Computed values

Within PBEsol ΔSCF on r2SCAN+rVV10 geometries, a C atom (in C2F4; bonded to 2 F and C, and to O of the surface) of reacted C2F4 (turned into C2HF4O (with OH from the slab, on Si)) on hydroxylated α-cristobalite SiO$_{2}$(101) (single silanols, 4.9 OH/nm²) (adsorbed at a surface density of 0.61 × 10¹⁴ per cm²) (remark: its lab check passed, but had no case like this; other products may be lower) is found to have an E$_{B}$(C 1s) (adsorbate-free surface E$_{vac}$ = 0, calibrated to one experimental line) of 296.80 eV.
Within PBEsol ΔSCF on r2SCAN+rVV10 geometries, a C atom (bonded to 2 H, C and Al) of intact adsorbed AlEt3 on clean (0001) surface of ruthenium (adsorbed at a surface density of 0.99 × 10¹⁴ per cm²) (remark: its lab check passed, but had no case like this; partly dissociated, with a bond stretched by over 18%) is found to have a C 1s core-level binding energy relative to E$_{F}$ (calibrated against one experimental peak) of 283.54 eV.